At the PBEsol level, the 180° polarization domain wall on (101̄0) in wurtzite-structure AgI (IDB*, zigzag orientation, biaxial strain ε = +3% in the plane normal to [0001]) (remark: not checked against measurements; the functionals may have ended in unlike forms of the wall) shows a domain wall energy per unit area of 33.2 mJ/m².